First-principles data

PBE predicts that the (11-20) surface of Al3SbAs2 (P3m1) (8.3 Å film) has a mean distance to the nearest neighbour of 2.499 Å, a distance between the film's outermost nuclei of 7.305 Å and a shortest distance between two atoms of 2.449 Å.

PBEsol gives the (100) face of Au<sub>2</sub>InSn (#31) (6.1 Å film) (remark: doubtful) a density of states within about 0.2 eV of the Fermi level of 0.363 states/eV per atom.

r2SCAN+rVV10 predicts that Ge4SSe3 (Pm) has a volume of 23.1 Å³/atom.

PBE predicts that NbSTe (R3m) has a density of states within about 0.2 eV of the Fermi level of 0.826 states/eV per atom and a mean Fermi velocity of 3.294 10⁵ m/s.

LAK predicts that the (11-20) face of B<sub>2</sub>NP (#160) (8.7 Å film) has an ionization energy of 5.01 eV.

PBE gives GeN<sub>4</sub>O<sub>2</sub>Si<sub>2</sub>Ti (#1) a shear modulus (Hill average) of 58.85 GPa, a Young's modulus (Hill average) of 147.8 GPa, a highest zone-centre vibration of the computed cell of 945.7 cm⁻¹, an energy of mixing from GeSiN2O and TiSiN2O in the P21 structure of 13.48 meV/atom, a Poisson's ratio (Hill average) of 0.255 and a longitudinal speed of sound in a polycrystal of 7.504 km/s.

PBE gives a neutral carbon interstitial in C16 NiZr<sub>2</sub> (24-atom cell) a density of states within about 0.4 eV of the Fermi level of 1.109 states/eV per atom.

PBE predicts that Se<sub>3</sub>TaTe<sub>5</sub>V (#1) has a net magnetic moment of 0.06 μB/atom.